{"formula": "C12H25NO13", "sg": "P1", "xc": "r2SCAN+rVV10", "C 2p orbital occupancy per atom": 2.5, "normalized first moment of the occupied C 2p projected density of states about the VBM [eV]": -5.53, "H 1s orbital occupancy per atom": 0.5, "normalized first moment of the occupied H 1s projected density of states about the VBM [eV]": -5.84, "O 2p orbital occupancy per atom": 4.7, "normalized first moment of the occupied O 2p projected density of states about the VBM [eV]": -3.74}